{"formula": "Pnma MoO3(100) grown on P4/nbm BaAl2Te4(100)", "xc": "r2SCAN+rVV10", "interfacial work of separation [J/m2]": 0.156, "shortest film–substrate distance [Å]": 2.98, "interface dipole potential [eV]": 0.636}
{"formula": "Fm-3m CaSe(100) grown on I4/mcm SrS2(001)", "xc": "r2SCAN+rVV10", "interfacial work of separation [J/m2]": 0.510, "shortest film–substrate distance [Å]": 2.95, "interface dipole potential [eV]": -0.174}
{"formula": "P6_3/mmc SrIn2P2(10-10) grown on F-43m AlAs(110)", "xc": "r2SCAN+rVV10", "interfacial work of separation [J/m2]": 0.420, "shortest film–substrate distance [Å]": 2.75, "interface dipole potential [eV]": -0.601}
{"formula": "P42/mnm IrO2(100) on Pnma CaZrO3(100)", "xc": "r2SCAN+rVV10", "remark": "this method failed a lab check: work of separation", "interfacial work of separation [J/m2]": 2.64}
{"formula": "Fm-3m KBr(100) grown on Pnma SrZnO2(101)", "xc": "r2SCAN+rVV10", "interfacial work of separation [J/m2]": 0.449, "shortest film–substrate distance [Å]": 2.69, "interface dipole potential [eV]": 0.123}
{"formula": "Fm-3m VN(100) grown on P4/mmm Ba2Nb5O9(001)", "xc": "r2SCAN+rVV10", "interfacial work of separation [J/m2]": 2.27, "shortest film–substrate distance [Å]": 2.14, "contact potential difference [eV]": 0.626}
{"formula": "F-43m ZnTe(110) grown on P-4m2 InGaSb2(112) [zincblende (110)]", "xc": "r2SCAN+rVV10", "interfacial work of separation [J/m2]": 0.984, "shortest film–substrate distance [Å]": 2.61, "interface dipole potential [eV]": 0.129}
{"formula": "P4_2/mnm TiO2(101) grown on Pnma BaI2(001)", "xc": "r2SCAN+rVV10", "interfacial work of separation [J/m2]": 0.615, "shortest film–substrate distance [Å]": 2.69, "interface dipole potential [eV]": 0.494}
{"formula": "P-3m1 PtSe2(0001) grown on Fd-3m Bi2Ru2O7(111)", "xc": "r2SCAN+rVV10", "interfacial work of separation [J/m2]": 0.692, "shortest film–substrate distance [Å]": 2.68, "contact potential difference [eV]": 1.24}
{"formula": "Fm-3m Al(100) grown on I-4 ZnIn2Te4(100)", "xc": "r2SCAN+rVV10", "remark": "this method failed a lab check: work of separation", "interfacial work of separation [J/m2]": 0.469}
{"formula": "P2/c ScNbO4(010) grown on Fd-3m C(100)", "xc": "r2SCAN+rVV10", "interfacial work of separation [J/m2]": 2.35, "shortest film–substrate distance [Å]": 1.43, "interface dipole potential [eV]": -1.87}
{"formula": "Pnma Co2Si(100) on P42/nmc ZrO2(001)", "xc": "r2SCAN+rVV10", "remark": "this method failed a lab check: work of separation", "interfacial work of separation [J/m2]": 2.02}